{"formula": "clean RuAl(110)", "case": "surface Ru atom (bonded to 6 Al and 4 Ru, and to 2 Cl of the adsorbate; 0.2 Å above the adsorbate-free surface's top heavy atom) beside reacted NbCl5 (split into Cl3Nb (on Al and Ru) and 2 × Cl (on Al and Ru)), coverage 1.00 per nm²", "xc": "PBEsol ΔSCF on r2SCAN+rVV10 geometries", "remark": "its lab check passed, but had no case like this; other products may be lower", "Ru 3d5/2 relative binding energy (substrate line set to zero) [eV]": 0.18}